crystal; case; functional; result
transition state 2 of the aqueous-phase Ge(OH)-OGeOH + H₃PO₄ reaction (Ge–O scission, cluster model of GeO); "3 further explicit waters, etchant at 1 mol/L, associative path; at this point: H transfer"; B3LYP-D4/C-PCM; "Ge-O distance (bond to the leaving group) 1.946 Å; magnitude of the imaginary frequency 758 cm-1"
Al/Ru-terminated RuAl(110) with one Al atom 4.2 Å below the surface replaced by Hf; -; rev-vdW-DF2; "height of Hf above the clean surface's top atoms -4.19 Å; displacement of Hf from the lattice site 0.02 Å; distance from Hf to the nearest Ru 2.65 Å; distance from Hf to the nearest Al 2.99 Å; Bader charge of Hf 1.41 e; largest displacement of a host atom 0.11 Å"